Calculated properties

Q: What does r2SCAN+rVV10 give for AsLa8P3Te4 (R-3m, No. 166)?
A: The bulk modulus K is 68 GPa.

Q: What does r²SCAN give for GaIn3Sn4 (P4/mmm, No. 123)?
A: The stiffness matrix element C11 is 51.6 GPa, the stiffness matrix element C12 is 50.2 GPa, the stiffness matrix element C13 is 40.9 GPa, the stiffness matrix element C33 is 57.6 GPa, the stiffness matrix element C44 is 13.5 GPa and the stiffness matrix element C66 is 3.3 GPa.

Task: estimate the r²SCAN result for As2Sc5Se2 (Cmce, No. 64).
Answer: shear modulus of elasticity 42.7 GPa, modulus of elasticity 109 GPa, Poisson ratio (ν) 0.27, D_calc 5.00 g/cm^3, K 79.9 GPa and elastic anisotropy (universal index) 0.96

Task: estimate the r²SCAN result for Ag5Pt6 (C2/m, No. 12).
Answer: real permittivity ε′ at 633 nm -13 and imaginary relative permittivity (2nk) at 633 nm 20